Calculated properties

* SiO2 in non-crystalline form, one H2 molecule, one amorphous cell, at its Si7O7 ring bottleneck, nearest atom 2.27 Å from the center in the gas-free matrix, minimum penetrant–matrix distance H–O 2.11 Å: r2SCAN on r2SCAN+rVV10 geometries (remark: not checked against measurements; a learned potential made the glass) energy barrier for permeation from the gas phase to the highest saddle point on the most favourable path through the glass 0.41 eV, energy barrier for diffusion along the easiest path through the glass (highest point minus lowest-energy site) 0.46 eV
* P-doped amorphous SiO2 (PSG) with eight Si atoms for every P atom (simulation cell Si32P4O74), one NO molecule, at the diffusion bottleneck of one model cell, within a ring of 12 silicon, 1 phosphorus and 13 oxygen atoms, centred 2.22 Å from the nearest atom of the undistorted glass, with a closest contact of 2.51 Å between O and O: rev-vdW-DF2 on r2SCAN+rVV10 geometries (remark: not checked against measurements; the glass is a bond-switching model; the search can miss sites where the gas takes an electron or reacts) energy barrier for permeation from the gas phase to the highest saddle point on the most favourable path through the glass 0.74 eV, energy barrier for diffusion along the easiest path through the glass (highest point minus lowest-energy site) 1.05 eV
* organosilicate glass (SiCOH) with CH3/Si = 1 (Si22C22O33H66 model), one He atom, at the bottleneck found in one amorphous cell, encircled by 14 Si and 14 O atoms, centered 1.59 Å from the closest unperturbed network atom, He and H making the closest contact at 2.17 Å: r2SCAN+rVV10 (remark: not checked against measurements; the glass is a bond-switching model) energy barrier for permeation from the gas phase to the highest saddle point on the most favourable path through the glass 0.24 eV, energy barrier for diffusion along the easiest path through the glass (highest point minus lowest-energy site) 0.26 eV, ZPE correction to the activation energy of permeation 0.03 eV
* porous organosilica glass (SiCOH) with Me/Si = 2/3 (simulation cell: Si27C18O45H54), one Xe atom, at the migration bottleneck of one glass model, centred 2.52 Å from the nearest atom before gas insertion, tightest contact 3.04 Å from guest Xe to host H: rev-vdW-DF2 on r2SCAN+rVV10 geometries (remark: not checked against measurements; the glass is a bond-switching model; the top is approximate, as no saddle converged) energy barrier for permeation from the gas phase to the highest saddle point on the most favourable path through the glass -0.09 eV, energy barrier for diffusion along the easiest path through the glass (highest point minus lowest-energy site) 0.15 eV
* amorphous Si4O5N2, one He atom: PBE0-D3(BJ) on r2SCAN+rVV10 geometries (remark: not checked against measurements; a learned potential made the glass) activation energy for permeation, from the gas phase to the top of the easiest path through the glass (median of 5 cells) 0.38 eV, overall diffusion barrier along the optimal minimum-energy path (MEP) through the glass, referenced to the lowest-energy site (5-cell median) 0.43 eV
* a-SiOCN (11 at.% H, Si40O40N18C10H14 supercell), one HF molecule, at the migration bottleneck of one glass model, centred 2.55 Å from the nearest atom before gas insertion, tightest contact 2.33 Å from guest H to host O: r2SCAN+rVV10 (remark: not checked against measurements; the glass is a bond-switching model; for the intact gas, which may also react with the glass) energy barrier for permeation from the gas phase to the highest saddle point on the most favourable path through the glass -0.37 eV, energy barrier for diffusion along the easiest path through the glass (highest point minus lowest-energy site) 0.38 eV, ZPE correction to the activation energy of permeation 0.03 eV
* sp²-bonded amorphous phase of BN, one Ne atom: r2SCAN on r2SCAN+rVV10 geometries (remark: not checked against measurements; the glass is a bond-switching model) activation energy for permeation, from the gas phase to the top of the easiest path through the glass (median of 5 cells) 1.71 eV
* hybrid organosilica glass (SiCOH) with CH2 substituted for one in four bridging oxygens (simulation cell Si32C16O48H32), one CO2 molecule: PBE0-D3(BJ) on r2SCAN+rVV10 geometries (remark: not checked against measurements; the glass is a bond-switching model; in some cells a lower path may be missing) activation energy for permeation, from the gas phase to the top of the easiest path through the glass (median of 5 cells) 0.45 eV, overall diffusion barrier along the optimal minimum-energy path (MEP) through the glass, referenced to the lowest-energy site (5-cell median) 0.85 eV
* fluorosilicate glass (SiOF) with 7% F (modelled as Si36F8O68), one N2 molecule: r2SCAN+rVV10 (remark: not checked against measurements; the glass is a bond-switching model) activation energy for permeation, from the gas phase to the top of the easiest path through the glass (median of 5 cells) 0.52 eV, activation energy for permeation with ZPE correction (peak of the most favourable route through the glass, measured from the free gas, median across 5 cells) 0.56 eV, overall diffusion barrier along the optimal minimum-energy path (MEP) through the glass, referenced to the lowest-energy site (5-cell median) 0.78 eV, activation energy for diffusion with ZPE correction (peak of the most favourable route through the glass, measured from the lowest-energy site, median across 5 cells) 0.80 eV
* Si28B6P4O75 glass (a borophosphosilicate with Si, B and P in the atomic proportions 14:3:2), one H2 molecule, site: bottleneck of one cell, ring atoms: 4 Si, 1 B, 2 P, 7 O, center to nearest atom of undisturbed glass: 1.96 Å, closest contact: H–O 2.35 Å: r2SCAN+rVV10 (remark: not checked against measurements; the glass is a bond-switching model) energy barrier for permeation from the gas phase to the highest saddle point on the most favourable path through the glass 0.49 eV, energy barrier for diffusion along the easiest path through the glass (highest point minus lowest-energy site) 0.62 eV, ZPE correction to the activation energy of permeation 0.13 eV
* borosilicate glass (BSG) with 4 B atoms per 15 Si atoms (Si30B8O72 cell), one Ar atom: rev-vdW-DF2 on r2SCAN+rVV10 geometries (remark: not checked against measurements; the glass is a bond-switching model) activation energy for permeation, from the gas phase to the top of the easiest path through the glass (median of 5 cells) 1.04 eV, overall diffusion barrier along the optimal minimum-energy path (MEP) through the glass, referenced to the lowest-energy site (5-cell median) 1.29 eV
* amorphous hydrogenated silicon carbide (a-SiC:H) containing 42 at.% hydrogen (Si40C44H60 model), one CO2 molecule, at the migration bottleneck of one glass model, centred 1.55 Å from the nearest atom before gas insertion, tightest contact 1.92 Å from guest O to host H: r2SCAN+rVV10 (remark: not checked against measurements; the glass is a bond-switching model; for the intact gas, which may also react with the glass) energy barrier for permeation from the gas phase to the highest saddle point on the most favourable path through the glass 2.14 eV, energy barrier for diffusion along the easiest path through the glass (highest point minus lowest-energy site) 1.69 eV, ZPE correction to the activation energy of permeation 0.05 eV
* H-free amorphous silicon oxycarbide with 9 at.% C (Si42C10O64 model), one NO molecule, one amorphous cell, at its Si9O9 ring bottleneck, nearest atom 2.42 Å from the center in the gas-free matrix, minimum penetrant–matrix distance N–O 2.52 Å: rev-vdW-DF2 on r2SCAN+rVV10 geometries (remark: not checked against measurements; the glass is a bond-switching model; the search can miss sites where the gas takes an electron or reacts) energy barrier for permeation from the gas phase to the highest saddle point on the most favourable path through the glass 0.24 eV, energy barrier for diffusion along the easiest path through the glass (highest point minus lowest-energy site) 0.54 eV
* hydrogenated amorphous carbon (a-C:H, 36 at.% H, C96H54 cell), one He atom, bottleneck site of one cell, centred 1.66 Å from the nearest atom of the original gas-free glass, encircled by 23 C ring atoms, nearest contact helium to hydrogen at 1.74 Å: r2SCAN+rVV10 (remark: not checked against measurements; the glass is a bond-switching model) energy barrier for permeation from the gas phase to the highest saddle point on the most favourable path through the glass 0.50 eV, energy barrier for diffusion along the easiest path through the glass (highest point minus lowest-energy site) 0.50 eV, ZPE correction to the activation energy of permeation 0.06 eV
* amorphous Si2N2O, one Ne atom, at one cell's bottleneck, in a ring of 6 Si, 5 N and 1 O atoms, centred 1.92 Å from the nearest atom of the undisturbed glass, closest contact Ne to O 2.19 Å: r2SCAN+rVV10 (remark: not checked against measurements; a learned potential made the glass) energy barrier for permeation from the gas phase to the highest saddle point on the most favourable path through the glass 1.36 eV, energy barrier for diffusion along the easiest path through the glass (highest point minus lowest-energy site) 1.56 eV, ZPE correction to the activation energy of permeation 0.04 eV
* TiO2 in non-crystalline form, one He atom, one amorphous cell, at its Ti6O6 ring bottleneck, nearest atom 1.34 Å from the center in the gas-free matrix, minimum penetrant–matrix distance He–O 2.02 Å: r2SCAN on r2SCAN+rVV10 geometries (remark: not checked against measurements; a learned potential made the glass; bonds of the glass change) energy barrier for permeation from the gas phase to the highest saddle point on the most favourable path through the glass 1.53 eV, energy barrier for diffusion along the easiest path through the glass (highest point minus lowest-energy site) 1.38 eV